Simulation summary

Co3PtSi8 (C2/m) / DFT (PBEsol) / average distance from the Pt site to its 8 nearest neighbors: 2.467 Å
cubic PbTiO3 (Pm-3m), at 12 GPa / GLLB-SC / hole effective mass m<sub>h</sub>* harmonically averaged over directions: 0.499 m0
YCuOTe (P3m1, no. 156) / DFT (PBE) / electronic density of states near the Fermi level (within about 0.2 eV): 0.173 states/eV per atom / ⟨v<sub>F</sub>⟩: 2.771 10⁵ m/s
NiAl<sub>2</sub> (P-3m1, no. 164), uniaxial [0001] strain of -1.6% / DFT (PBEsol) / V/N: 13.4 Å³ per atom
AuSn<sub>8</sub>Sb (C222, no. 21), biaxial ε<sub>∥</sub> = -0.75%, (001) plane / DFT (PBE) / longest Au–X distance (X = first-shell neighbor): 2.935 Å / out-of-plane strain normal to (001): 0.833 %
CdZnSSe (P3m1, no. 156), biaxial ε<sub>∥</sub> = +2%, (0001) plane / Stillinger-Weber (force field) / V/N: 24.2 Å³ per atom
ScInN2 (I41/amd), at 5 GPa / DFT (PBE) / theoretical minimum vertical band gap: 1.968 eV
Na<sub>5</sub>Sr<sub>2</sub>Bi<sub>3</sub> (I4/mmm, no. 139) / DFT (r2SCAN) / formation energy: -0.66 eV per atom
SiC (P3m1, no. 156) / r2SCAN+D3(BJ) (remark: doubtful: it includes the strain energy of another functional's geometry) / formation energy: 0.24 eV per atom [lab value: SiC (3C, F-43m): formation enthalpy -62.7 kJ/mol (298 K)]
InGaSSe (Pm) / r2SCAN+D4 / hole effective mass m<sub>h</sub>* harmonically averaged over directions: 0.313 m0
BaClI (F-43m) / PBE+D3 / theoretical minimum vertical band gap: 4.526 eV
CuAu-ordered Ga<sub>0.5</sub>Al<sub>0.5</sub>As (P-4m2, no. 115) / GFN1-xTB (tight binding) / relative energy E<sub>rel</sub> (reference: R3m ordering): -4.961 meV/atom
W<sub>5</sub>Co<sub>3</sub>Pt<sub>2</sub> (P4/mmm, no. 123) / DFT (r2SCAN) (remark: doubtful: it includes the strain energy of another functional's geometry) / formation energy: 0.04 eV per atom
NbRu<sub>3</sub>O<sub>8</sub> (Cmmm, no. 65) / SCAN (remark: doubtful: it includes the strain energy of another functional's geometry) / formation energy: -1.62 eV per atom
ThFeSe<sub>3</sub> (Cmcm, no. 63) / SevenNet-l3i5 (machine-learned potential) / formation energy: -1.07 eV per atom
ordered Zr<sub>0.5</sub>Hf<sub>0.5</sub>O<sub>2</sub> (I-4m2, no. 119) / r2SCAN+rVV10 (remark: doubtful) / hole effective mass m<sub>h</sub>* harmonically averaged over directions: 2.313 m0